Computed values

| Crystal | Functional | Remark | Activation barrier relative to the adsorbed reactant [eV] |
|---|---|---|---|
| RuO(C$_{6}$H$_{6}$)(ads) → Ru(C$_{6}$H$_{6}$)(ads) + O(ads) on the Ru(10$\bar{1}$5) surface | rev-vdW-DF2 | this method missed its lab check; a bond is so stretched that an adsorbate may be little more than its pieces; the barrier may be too low, as DFT didn't follow the whole path | 0.28 |